{"formula": "HI(a) → H(a) + I(a) dissociation step on the Si-terminated (112) facet of tetragonal WSi2", "xc": "harmonic transition-state theory on rev-vdW-DF2", "remark": "this method missed its lab check on barriers", "log10 of the forward rate constant in s⁻¹ (200 °C)": 12.7, "log10 of the forward rate constant in s⁻¹ (300 °C)": 12.6, "log10 of the forward rate constant in s⁻¹ (400 °C)": 12.6, "log10 of the backward rate constant in s⁻¹ (300 °C, per site at unit coverages)": -2.6, "log10 of the reaction probability per collision from the gas (300 °C)": -0.1}
{"formula": "aqueous-phase Si–H scission by NH2O⁻ in the Si(SiH3)3-H cluster model of Si", "case": "3 further explicit waters, etchant at 1 mol/L, associative path", "xc": "DLPNO-CCSD(T)/CBS//B3LYP-D4 plus ωB97M-V/SMD solvation", "remark": "this method missed its lab check", "Gibbs energy barrier at 25 °C (largest rise from the reactants or any minimum reached first) [kJ/mol]": 90.4, "log10 of the Eyring rate per bond in s⁻¹ (25 °C, 1 mol/L of etchant)": -3.0}
{"formula": "a-SiO2 with a surface OH coverage of 4.1 per nm²", "case": "reaction O-H* + Ru(EtCp)2 → O-Ru(EtCp)* + EtCpH (Ru(EtCp)2 = bis(ethylcyclopentadienyl)ruthenium) at a full inhibitor layer of trimethoxy(phenyl)silane (bound by SiPh(OMe)3 + H* → SiC8H11O2* + CH4O; 2.1 per nm²), less one molecule per cell,, 1.45 nm² cell", "xc": "r²SCAN+rVV10", "remark": "not checked against measurements; one patch of a glass that a learned potential made; the reference layer relaxed to a lower form; the slab has a lower form", "transition-state energy (relative to the separated reactants) [eV]": 0.98, "activation barrier (from the adsorbed state) [eV]": 1.93, "reaction energy (from the separated reactants to the adsorbed products) [eV]": 0.34, "reaction energy (from the separated reactants to the separated products) [eV]": 2.06}
{"formula": "the reaction cyclo[CH2CH2CH2CHCH2CH2CHCH]* → cod* + H* on Al-terminated θ-CuAl2(001)", "case": "cod: 1,5-cyclooctadiene", "xc": "harmonic transition-state theory on RPBE//rev-vdW-DF2", "remark": "the surface itself rearranges", "log10 of the forward rate constant in s⁻¹ (200 °C)": 0.2, "log10 of the forward rate constant in s⁻¹ (300 °C)": 2.4, "log10 of the forward rate constant in s⁻¹ (400 °C)": 4.0, "log10 of the backward rate constant in s⁻¹ (300 °C, per site at unit coverages)": 2.0}
{"formula": "aqueous [Mn(NH3)(OH)(H2O)4]⁺ ion", "case": "octahedral, sextet", "xc": "ωB97M-V/SMD//B3LYP-D4 with no outer waters", "intrinsic atomic orbital charge on Mn [e]": 1.43, "intrinsic atomic orbital charge on the ammonia ligand [e]": 0.11, "intrinsic atomic orbital charge on the hydroxide ligand [e]": -0.81, "mean intrinsic atomic orbital charge per water ligand [e]": 0.07, "intrinsic atomic orbital charge on the most positive H [e]": 0.428, "spin population on Mn": 4.79}
{"formula": "monoclinic hafnia", "case": "Fe interstitial, charge +1, spin 3/2, about Ci symmetry, nucleus: Hf with 7 O at 2.04 to 2.24 Å, 3.8 Å from the atom with the most spin, mean of 2 alike", "xc": "HSE06 hybrid DFT", "remark": "hardly checked against measurements for such a metal; the isotropic part lacks core polarization", "principal ¹⁷⁷Hf hyperfine value (smallest in size) [MHz]": 1.52, "principal ¹⁷⁷Hf hyperfine value (middle in size) [MHz]": 1.64, "principal ¹⁷⁷Hf hyperfine value (largest in size) [MHz]": 2.15}
{"formula": "free-standing wurtzite (P6_3mc) GaN(11-20) slab with 7 cation layers", "case": "bare", "xc": "r²SCAN+rVV10", "remark": "not checked against measurements", "spacing between cation layers 1 and 2 (counted from the surface, mean of both faces) [Å]": 1.337, "spacing between cation layers 2 and 3 (counted from the surface, mean of both faces) [Å]": 1.655, "spacing between cation layers 3 and 4 (counted from the surface, mean of both faces) [Å]": 1.579}
{"formula": "In-doped wurtzite Zn0.67Mg0.33O with In on 8.33% of cation sites and charge-compensating vacancies on 4.17% of cation sites", "case": "stress-free, one quasi-random Zn26Mg16In4O48 cell, single domain", "xc": "DFT-LDA", "remark": "not checked against measurements", "elastic constant C11 [GPa]": 195, "elastic constant C12 [GPa]": 125, "elastic constant C13 [GPa]": 101, "elastic constant C33 [GPa]": 107, "elastic constant C44 [GPa]": 45}
{"formula": "Si(100)-(2×1):Cl with one Cl per dimer atom", "case": "reaction Mo(CO)6 → Mo(CO)5* + CO, 1.18 nm² cell, gas at 10 Pa", "xc": "transition-state theory on HSE06-D3(BJ)//r²SCAN+rVV10", "remark": "r2SCAN+rVV10 missed its lab check on sticking probabilities", "Arrhenius activation energy of the reaction from the adsorbed state (250 °C) [eV]": 1.49, "log10 of the rate constant of the reaction from the adsorbed state in s⁻¹ (250 °C)": -0.8, "log10 of the reverse rate constant in s⁻¹ (250 °C)": 7.4, "log10 of the reaction probability per collision (250 °C)": -14.6}
{"formula": "initially bare TiN(100), after replacing 2.8 N per nm² by 3 F each", "case": "0.71 nm² cell", "xc": "r²SCAN+rVV10", "remark": "a rebuilt layer, which a real surface needn't reach", "mean Bader charge before the modification (lifted surface Ti bonded to 4 F of the added atoms) [e]": 1.84, "mean Bader charge after the modification (lifted surface Ti bonded to 4 F of the added atoms) [e]": 1.99}
{"formula": "single Cu adatom on Zn-substituted Ta(110) (Zn in 1/4 of the top layer)", "xc": "r²SCAN+rVV10", "remark": "the added element's arrangement is assumed", "energy change on exchange with a surface atom [eV]": -0.150}
{"formula": "Hf2Ni", "sg": "I4/mcm", "case": "r2SCAN structure", "xc": "r²SCAN with spin–orbit coupling", "mean Fermi velocity [×10⁵ m/s]": 2.04}